First-principles data

Formula, Space group, Case, Method, Remark, Activation volume of the net-transport (not tracer) diffusivity of Ni (along a) [atomic volumes]
NiSi, Pnma, stoichiometric crystal, r²SCAN + transition-state theory with r²SCAN vibrations, this method missed its lab check on diffusion in compounds; a lower path may exist, 0.69